Computed values

Within TM, the (101) surface of Y3Ag2In [P4/mmm] (13.7 Å film) (remark: doubtful: it includes the strain energy of another functional's geometry) is found to have a surface formation energy of 1.4 J/m^2. The (110) surface of Sc3Ru2Ni [P4/mmm] (9.0 Å film) was studied in WC (remark: doubtful: it includes the strain energy of another functional's geometry), where its surface formation energy equals 2.1 J/m^2. The (010) surface of CdZn3Te4 [Cm] (6.5 Å film) was studied in HSE, where its surface formation energy equals 0.3 J/m^2. Within HSE, the (10-10) surface of Fe2PtNi [R-3m] (4.5 Å film) (remark: doubtful: it includes the strain energy of another functional's geometry) is found to have a surface formation energy of 1.7 J/m^2. Within GGA-PBEsol, a Pt3Al2(0001) slab [#194] (t_film = 19.4 Å) is found to have a surface formation energy of 1.3 J/m^2. Within GGA-PBEsol, an AgCu4Zn5(1 0 1) slab [#123] (t_film = 11.2 Å) is found to have a surface formation energy of 1.5 J/m^2. The (100) surface of FePd3 [I4/mmm] (7.7 Å film) was studied in BLYP (remark: doubtful: it includes the strain energy of another functional's geometry), where its surface formation energy equals 1.1 J/m^2. Within PET-OMat-S (machine-learned potential), a SrV3O8(1 1 0) slab [#12] (t_film = 4.7 Å) is found to have a surface formation energy of 0.4 J/m^2. The (100) surface of In3Ga2As2Sb3 [I-4m2] (6.6 Å film) was studied in SevenNet-0 (machine-learned potential), where its surface formation energy equals 0.4 J/m^2. Within SevenNet-l3i5 (machine-learned potential), the (11-20) surface of BaAgP [P63/mmc] (11.1 Å film) is found to have a surface formation energy of 0.6 J/m^2. Within GGA-PBEsol, a Ti3Nb2Ru5(1 0 1) slab [#123] (t_film = 9.0 Å) is found to have a surface formation energy of 3.0 J/m^2. Within r²SCAN, an IrRh2Al3(1 1 0) slab [#123] (t_film = 8.4 Å) is found to have a surface formation energy of 2.1 J/m^2. The (110) surface of FeCoNi4 [Pmm2] (4.0 Å film) was studied in r2SCAN+rVV10 (remark: doubtful: it includes the strain energy of another functional's geometry), where its surface formation energy equals 2.5 J/m^2. Within HSE, an Y5PtAu4(1 1 0) slab [#123] (t_film = 5.0 Å) (remark: doubtful: it includes the strain energy of another functional's geometry) is found to have a surface formation energy of 1.0 J/m^2. Within PET-MAD-S 1.6 (machine-learned potential), a BaScAuS3(1 1 0) slab [#63] (t_film = 7.6 Å) is found to have a surface formation energy of 0.5 J/m^2. Within GGA-PBEsol, an YScRhPt(1 1 0) slab [#99] (t_film = 11.7 Å) is found to have a surface formation energy of 1.3 J/m^2. Within GGA-PBEsol, a La2Mn2CGe2(0 1 0) slab [#12] (t_film = 4.1 Å) is found to have a surface formation energy of 1.7 J/m^2. Within HSE, a Nb6CP2(1 1 0) slab [#12] (t_film = 12.7 Å) (remark: doubtful: it includes the strain energy of another functional's geometry) is found to have a surface formation energy of 2.9 J/m^2. a Rb2RuCl5Br(1 0 0) slab [#107] (t_film = 14.1 Å) was studied in WC (remark: doubtful: it includes the strain energy of another functional's geometry), where its surface formation energy equals 0.1 J/m^2. Within vdW-DF-cx, a TaW2(0 0 1) slab [#12] (t_film = 6.1 Å) (remark: doubtful: it includes the strain energy of another functional's geometry) is found to have a surface formation energy of 4.0 J/m^2. Within EAM (force field), a FePd2Cu(1 0 0) slab [#139] (t_film = 3.9 Å) is found to have a surface formation energy of 1.7 J/m^2. Within GGA-PBEsol, a Zn2Ga2Al3(1 0 0) slab [#12] (t_film = 5.7 Å) is found to have a surface formation energy of 0.8 J/m^2. a ScAgSe2(10-10) slab [#164] (t_film = 16.7 Å) was studied in GGA-PBEsol, where its surface formation energy equals 0.6 J/m^2. Within optPBE-vdW, a CeAgAs2(1 0 0) slab [#129] (t_film = 6.1 Å) (remark: doubtful: it includes the strain energy of another functional's geometry) is found to have a surface formation energy of 1.3 J/m^2. an YIrO4(0 0 1) slab [#14] (t_film = 10.8 Å) was studied in SCAN+rVV10 (remark: doubtful: it includes the strain energy of another functional's geometry), where its surface formation energy equals 1.5 J/m^2. The (11-20) surface of Sr2CN2F2 [P-3m1] (10.0 Å film) was studied in GAM (remark: doubtful: it includes the strain energy of another functional's geometry), where its surface formation energy equals 0.6 J/m^2. Within HISS, the (111) surface of Sc6In2N [Fm-3m] (20.6 Å film) (remark: doubtful: it includes the strain energy of another functional's geometry) is found to have a surface formation energy of 1.2 J/m^2. Within GGA-PBEsol, a Sr3YZn4(1 1 0) slab [#123] (t_film = 5.3 Å) is found to have a surface formation energy of 0.7 J/m^2. a ZrPdSi(10-10) slab [#189] (t_film = 22.8 Å) was studied in HSE (remark: doubtful: it includes the strain energy of another functional's geometry), where its surface formation energy equals 2.4 J/m^2. Within r²SCAN, a Sc4Au3In(11-20) slab [#166] (t_film = 12.0 Å) is found to have a surface formation energy of 1.1 J/m^2. Within r²SCAN, the (110) surface of NiFe [I41/amd] (9.9 Å film) is found to have a surface formation energy of 2.4 J/m^2. The (11-20) surface of V3Mo2 [R-3m] (4.2 Å film) was studied in r2SCAN+SOC, where its surface formation energy equals 2.9 J/m^2.